DFT results

## otherwise clean Si(001)-2×1, with one C atom just under the site, reaction SiH2Cl* → SiH2* + Cl* (decomposition of an adsorbed fragment; the group's Cl moves to a surface Si atom that is two bonds from its site, and its Si atom bonds to a surface Si atom that is two bonds from its site) at the two atoms of one dimer (Si-SiH2Cl and Si-Cl), 2.36 nm² cell
RPBE//r²SCAN+rVV10 results
remark: not checked against measurements; a state with two lone dangling bonds may have a lower, spin-polarized form; other bonds change too
ΔrE: 0.21 eV

## monoclinic HfO2 in P2_1/c, monoclinic, Hf self-interstitial (Hf_i), total spin moment of 0 μB in the +2 charge state and 1 μB in the +1 charge state
DD-r²SCAN results
(2+/+) double donor level above the valence band: 4.73 eV
(2+/+) double donor level below the conduction band: 1.85 eV

## the gas-phase dissociation CH3Cl⁻ (in loosely held pieces) → CH2Cl⁻ + H
ωB97M-V//ωB97X-D3(BJ) results
remark: not checked against measurements
E_diss at 0 K: 3.69 eV

## 3C-SiC (F-43m) containing 3.0×10²¹ cm⁻³ of substitutional Sb_Si (6.25% of the Si sublattice), neutral dopants in a periodic supercell, undoped r2SCAN lattice parameters, without SOC
HSE06 on r²SCAN geometries results
remark: not checked against measurements
mean energy of the Sb s level in the conduction band (above the valence band edge): 5.59 eV
bottom of the Sb s level in the conduction band (above the valence band edge): 5.46 eV
top of the Sb s level in the conduction band (above the valence band edge): 5.63 eV
filling of the Sb s level in the conduction band: 0.0 %
share on Sb of the Sb s level in the conduction band: 32 %

## amorphous In-Zn-O with In:Zn = 1:1, In atom (neighbours O at 2.08, 2.12, 2.19, 2.21, 2.37 and 2.61 Å; nearest metal Zn at 2.96 Å; 5.15 Å from the defect) at an O vacancy (charge +1; the missing O was bonded to 3 In and 1 Zn; nearest metals In at 2.1 Å, In at 2.5 Å, Zn at 2.6 Å, In at 2.9 Å and Zn at 3.4 Å)
HSE06 on r²SCAN geometries results
remark: not checked against measurements; a learned potential made the glass; it may ionize in a larger cell; this method's Ga and In couplings were 30 to 70% too small in two measured radicals; the isotropic part lacks core polarization; this form is never the stable one in HSE06
isotropic part of the ¹¹⁵In hyperfine tensor: 194 MHz
A_min(¹¹⁵In) (hyperfine principal value of smallest magnitude): 188 MHz
intermediate-magnitude principal value of the ¹¹⁵In hyperfine tensor: 189 MHz
largest-magnitude principal value of the ¹¹⁵In hyperfine tensor: 204 MHz

## LaF3(0001) facet, reaction La(NH3)* + NH3(g) → La(NH3)2* at a top La atom (originally bonded to 9 F), 1.33 nm² surface cell
rev-vdW-DF2//r²SCAN+rVV10 results
remark: not checked against measurements; a state may be metastable
ligand uptake energy (negative = exothermic): -0.06 eV

## H interstitial in 10:1:1 (In:Ga:Zn) amorphous In-Ga-Zn oxide, S4 (177-atom structural model)
r2SCAN results
remark: a learned potential made the glass; the activation energy is too high, to judge by measurements
long-range diffusion barrier relative to the most stable site, q = +1: 1.44 eV

## (2×1) Si0.5Ge0.5(100) with one chlorine atom chemisorbed on each atom of the surface dimers, etch step (*Ge)SiCl3 + *Ge-Cl → *Ge-*Ge + SiCl4(g), where the two that stay were already bonded before the step (SiCl4 leaving, with a neighbour's Cl; once the site has reacted with 2 HCl), reaction site: Si, initial bonds to Cl: 2.03, 2.03 and 2.04 Å, to Ge: 2.43 Å, bond broken: 2.43 Å, cell area: 1.22 nm²
HSE06-D3(BJ)//r²SCAN+rVV10 results
remark: r2SCAN+rVV10 missed its lab check on desorption; includes the strain of a crowded layer; may include the relief of strain in an etched pit; one random arrangement of the alloy
reaction energy to separated products: 0.98 eV

## gaseous Mo(PhEt)2, PhEt: ethylbenzene
PBE0-D3(BJ) results
electric dipole moment: 0.44 D
HOMO level: -4.02 eV
theoretical frontier orbital energy gap: 3.52 eV
ZPE correction to the electronic energy: 830.8 kJ/mol
S°(298 K): 514 J/(mol K)
wavenumber of the strongest IR-active mode in the harmonic approximation: 384 cm-1

## α-cristobalite SiO2(101) with 4.9 F per nm², etch step (*O)SiF3 + H(g) → *O• + SiHF3(g) (H• breaking the last Si-O back bond, from the Si side; once the site has reacted with 2 HF), 1.63 nm² cell
rev-vdW-DF2//r²SCAN+rVV10 results
remark: not checked against measurements
adsorption energy before reaction (negative if bound): -0.03 eV
energy of the separated products relative to the separated reactants: 1.66 eV
reaction energy to the adsorbed products, referenced to the separated reactants, excluding desorption: 1.32 eV
energy change on desorption of the gaseous product: 0.34 eV

## isolated Al adatom on Al(111) with 0.25 ML of Ta substituted into the surface layer
PBEsol results
remark: not checked against measurements; the added element's arrangement is assumed
surface migration energy by the hopping mechanism, easiest direction: 0.366 eV
exchange diffusion barrier with a surface atom: 0.452 eV

## amorphous-phase InGaZnO4, O atom (bonded to 2 In, 1 Ga and 1 Zn; 3.07 Å from the defect) at an O vacancy holding two H (charge +2; as one H on metal and a hydroxyl; the missing O was bonded to 1 In, 1 Ga and 1 Zn; nearest metals Zn at 1.9 Å, Ga at 2.0 Å, In at 2.5 Å, Ga at 2.7 Å and Ga at 3.1 Å)
HSE06 on r²SCAN geometries results
remark: such values missed their lab check; a learned potential made the glass
oxygen-17 quadrupolar coupling C_Q: -2.05 MHz

## TiI4/NiSi(010), clean surface, Pnma setting (b shortest), 0.89 intact molecules per nm²
r²SCAN+rVV10 results
remark: partly dissociated, with a bond stretched by over 18%; the thin slab distorts; the surface is metastable, as it has a lower form; at best metastable, as a reacted form is lower in r2SCAN+rVV10
surface distortion energy: 0.47 eV
distortion energy of the adsorbate, E_dist,ads: 4.29 eV
adsorbate-slab interaction energy, excluding deformation energies: -7.69 eV
nonlocal vdW term of the adsorption energy: -1.00 eV
change in vibrational zero-point energy (ZPE) due to adsorption: 0.00 eV
ω_max of the adsorbate (harmonic): 236 cm-1

## wurtzite AlN in P6_3mc, hexagonal, P substitutional on Al (PAl), charge 0, atom: N with 1 P at 1.78 Å and 3 Al at 1.91 to 1.97 Å, 1.8 Å from the defect
PBEsol ΔSCF on r²SCAN geometries results
remark: such values missed their lab check
change in nitrogen 1s binding energy from its perfect-crystal value: 0.88 eV

## cubic GaAs in F-43m, cubic, under uniaxial strain perpendicular to (100), in-plane lattice parameters fixed
PBEsol results
remark: not checked against measurements
ideal strength under uniaxial strain (first maximum of the true stress): 18.4 GPa
engineering strain at the peak of the tensile stress–strain curve: 33 %

## benzotriazole adsorbed on amorphous Si2N2O with 1.7 NH2, 3.4 OH and 3.4 NH per nm², 0.85 intact molecules per nm²
HSE06-D3//r²SCAN+rVV10 results
remark: not checked against measurements; one small patch, and a learned potential made the glass; the surface is metastable, as it has a lower form
adsorption energy E_ads (negative = exothermic): -1.18 eV

## model native oxide of W: a-WO3, 4.1 OH nm⁻², reaction butanal → butanal* (bound by its C and its O), at a gas pressure of 10 Pa, in a 1.46 nm² simulation cell
transition-state theory on HSE06-D3(BJ)//r²SCAN+rVV10 results
remark: r2SCAN+rVV10 missed its lab check on sticking probabilities; a higher saddle may lie on the way; an unconfirmed saddle; from a constrained structure, not a true saddle; one patch of a glass that a learned potential made; the product can fall back, so it assumes a further step that takes 1 s; with estimated vibrations
log10 of the site-normalized net reaction rate in s⁻¹ at 150 °C, with competing channels neglected: -9.2
log10 of the site-normalized net reaction rate in s⁻¹ at 250 °C, with competing channels neglected: -10.3
log10 of the site-normalized net reaction rate in s⁻¹ at 350 °C, with competing channels neglected: -11.0
log10 of the site-normalized net reaction rate in s⁻¹ at 450 °C, with competing channels neglected: -11.5

## the reaction CH3CH* → CH3C* + H* on Mo/Si-terminated tetragonal MoSi2(110)
harmonic transition-state theory on rev-vdW-DF2 results
remark: this method missed its lab check on barriers
log10 k_fwd (s⁻¹) at 200 °C: 12.4
log10 k_fwd (s⁻¹) at 300 °C: 12.6
log10 k_fwd (s⁻¹) at 400 °C: 12.7
lg(k_rev/s⁻¹) at 300 °C, site-normalised, unit coverages: 6.6

## aniline adsorbed on β-Si3N4(0001) with 6.0 F and 6.0 NH per nm², coverage 0.67 per nm², intact
HSE06-D3//r²SCAN+rVV10 results
remark: not checked against measurements
adsorption energy E_ads (negative = exothermic): -0.70 eV

## gas-phase electron-impact dissociative ionization ZrClBr3 + e⁻ → Br⁺ + ZrClBr2 + 2e⁻
B2GP-PLYP-D3(BJ)//ωB97X-D3(BJ) results
remark: not checked against measurements
thermodynamic energy threshold E_thr at 0 K: 15.99 eV

## reaction TiCpCl3(g) + 3 Al(CH3)3(g) → TiAl(s) + AlCp(g) + AlCl3(g) + 9/4 C2H4(g) + 9/2 CH4(g)
CCSD(T) with measured sublimation enthalpies and rev-vdW-DF2's formation energy of the solid results
reaction enthalpy ΔH at T = 298 K: 0.83 eV

## gaseous GeMeBr, name: bromo(methyl)germanium
ωB97X-D3(BJ) results
zero point energy (ZPE): 0.992 eV
harmonic wavenumber of the lowest-frequency vibration: 98 cm-1
ω_max (harmonic): 3150 cm-1

## gas-phase dissociation ZrCl2(NMe2)2 → ZrCl2(NMe2) + NMe2
ωB97M-V//ωB97X-D3(BJ) results
remark: not checked against measurements
D_0: 3.78 eV

## bare W(110), MoCl5 adsorbed on a full inhibitor layer of diethyl disulfide (bound by Et2S2 → 2 C2H5S*; 2.7 per nm²), less one molecule per cell,, 1.48 nm² cell
r²SCAN+rVV10 results
remark: the inhibitors move aside, over an unknown barrier
nearest-neighbour distance from the molecule's Cl to surface W: 2.45 Å
nearest-neighbour distance from the molecule's Mo to surface W: 2.72 Å
Mo height of the precursor above the pristine layer's top heavy atom: -2.3 Å
Bader net charge of the adsorbate: -1.98 e